DFT results

With DD-r²SCAN, we obtain for an interstitial Ru atom in 4H-silicon carbide (P63mc) (spin state with total moment 0 μB for defect charge +2 and 1 μB for defect charge +1) (remark: such values missed their lab check) a classical (Franck-Condon) emission energy for radiative electron capture at charge +2 of 0.99 eV, a vertical optical transition energy for electron ionization at q = +1 of 1.75 eV, a vertical transition energy for radiative hole capture, initial charge state +1 of 1.75 eV and a vertical optical ionization energy, hole to the valence band, initial charge state +2 of 2.51 eV.
With HISS, we obtain for a Ni atom occupying an Y lattice site in cubic yttrium oxide (Ia-3) (at the Y site with 6 O neighbors (average distance 2.28 Å), spin moment 1 μB in the -2 charge state and 0 μB in the -3 charge state, with the -2 charge state in a metastable structure) (remark: it has rearranged away from the named sites; a lower electronic state was found; the host also self-traps holes; such values missed their lab check) a vertical transition energy for radiative hole capture, initial charge state -3 of 4.90 eV.
With DD-r²SCAN, we obtain for a N atom occupying an O lattice site in α-alumina (spin state with total moment 1 μB for defect charge +2 and 0 μB for defect charge +1) (remark: the spin is unsure; such values missed their lab check) a classical (Franck-Condon) emission energy for radiative electron capture at charge +2 of 5.95 eV, a vertical optical transition energy for electron ionization at q = +1 of 9.81 eV, a vertical transition energy for radiative hole capture, initial charge state +1 of 0.34 eV and a vertical optical ionization energy, hole to the valence band, initial charge state +2 of 4.20 eV.
Calculations on the Si–vacancy complex (Si_Hf–V_O) in monoclinic hafnium oxide (at the O site with 3 Hf neighbors (average distance 2.08 Å), spin moment 0 μB in the -2 charge state and 1 μB in the -3 charge state, with the -3 charge state in a metastable structure) with HSE06 (remark: it has rearranged away from the named sites; one charge is never the lowest (negative U); the host also self-traps holes; such energies were too low in their lab check) yield a vertical transition energy for radiative hole capture, initial charge state -3 of 4.37 eV.
With r2SCAN, we obtain for Ni on Zr's site in monoclinic ZrO2 (P21/c) (net spin 1 μB at charge -1 and 2 μB at charge -2) (remark: the host also self-traps holes; such energies were too low in their lab check) a vertical transition energy for radiative hole capture, initial charge state -2 of 0.27 eV and a vertical optical ionization energy, hole to the valence band, initial charge state -1 of 2.26 eV.
With r2SCAN, we obtain for the W–H complex (W_Hf–H_i) in ordered Hf0.5Zr0.5O2 (Pc) (total magnetization (μB): 1 for q = 0, 2 for q = -1, metastable minimum for q = 0) (remark: the host also self-traps holes; such energies were too low in their lab check) a vertical transition energy for radiative hole capture, initial charge state -1 of 2.22 eV and a vertical optical ionization energy, hole to the valence band, initial charge state 0 of 4.22 eV.
Calculations on an Al-vacancy complex (Al_C–V_C) in diamond (carbon) (spin state with total moment 1 μB for defect charge -2 and 0 μB for defect charge -3) with r2SCAN (remark: an unsure charge correction; such energies were too low in their lab check) yield a classical (Franck-Condon) emission energy for radiative electron capture at charge -2 of 1.03 eV and a vertical optical ionization energy, hole to the valence band, initial charge state -2 of 3.32 eV.
Calculations on the Fe–In complex (Fe_Ga–In_Ga) in gallium nitride (spin state with total moment 4 μB for defect charge +1 and 5 μB for defect charge 0) with HISS (remark: such values missed their lab check) yield a classical (Franck-Condon) emission energy for radiative electron capture at charge +1 of 3.56 eV and a vertical optical ionization energy, hole to the valence band, initial charge state +1 of 0.50 eV.
With HISS, we obtain for a Tc atom occupying a Ti lattice site in rutile (titanium dioxide) (spin state with total moment 3 μB for defect charge -2 and 4 μB for defect charge -3) (remark: a lower electronic state was found; depends on the cell's size; the host also self-traps holes; such values missed their lab check) a vertical transition energy for radiative hole capture, initial charge state -3 of 2.21 eV.
With HISS, we obtain for the C–Cu complex (C_O–Cu_i) in quartz (silica) (P3221) (total magnetization (μB): 1 for q = -2, 0 for q = -3, metastable minimum for q = -2) (remark: one charge is never the lowest (negative U); an unsure charge correction; such values missed their lab check) a classical (Franck-Condon) emission energy for radiative electron capture at charge -2 of 1.11 eV, a vertical optical transition energy for electron ionization at q = -3 of 3.64 eV, a vertical transition energy for radiative hole capture, initial charge state -3 of 5.34 eV and a vertical optical ionization energy, hole to the valence band, initial charge state -2 of 7.86 eV.
Calculations on the Hf–vacancy complex (Hf_Ga–V_O) in monoclinic gallium oxide (mean bond lengths 2.00 Å to the 6 O neighbours of the Ga site and 1.87 Å to the 3 Ga neighbours of the O site, net magnetization 1 μB at charge +2 and 0 μB at charge +1, metastable configuration of charge +2) with HSE06 (remark: one charge is never the lowest (negative U); the pair isn't bound at some charges; such energies were too low in their lab check) yield a classical (Franck-Condon) emission energy for radiative electron capture at charge +2 of 1.23 eV and a vertical optical transition energy for electron ionization at q = +1 of 3.98 eV.
Calculations on the Al–S complex (Al_Ge–S_Ge) in germanium (spin state with total moment 0 μB for defect charge +1 and 1 μB for defect charge 0) with DD-r²SCAN (remark: depends on the cell's size; such values missed their lab check) yield a classical (Franck-Condon) emission energy for radiative electron capture at charge +1 of 0.23 eV, a vertical optical transition energy for electron ionization at q = 0 of 0.30 eV, a vertical transition energy for radiative hole capture, initial charge state 0 of 0.40 eV and a vertical optical ionization energy, hole to the valence band, initial charge state +1 of 0.48 eV.
Calculations on a Sn atom occupying a La lattice site in A-type lanthanum oxide (spin state with total moment 1 μB for defect charge 0 and 0 μB for defect charge -1) with HSE06 (remark: one charge is never the lowest (negative U); such energies were too low in their lab check) yield a classical (Franck-Condon) emission energy for radiative electron capture at charge 0 of 1.31 eV and a vertical optical transition energy for electron ionization at q = -1 of 3.85 eV.
With DD-r²SCAN, we obtain for a vanadium atom occupying an Al lattice site in aluminum nitride (spin state with total moment 2 μB for defect charge 0 and 3 μB for defect charge -1) (remark: such values missed their lab check) a classical (Franck-Condon) emission energy for radiative electron capture at charge 0 of 0.73 eV, a vertical optical transition energy for electron ionization at q = -1 of 2.43 eV, a vertical transition energy for radiative hole capture, initial charge state -1 of 4.22 eV and a vertical optical ionization energy, hole to the valence band, initial charge state 0 of 5.92 eV.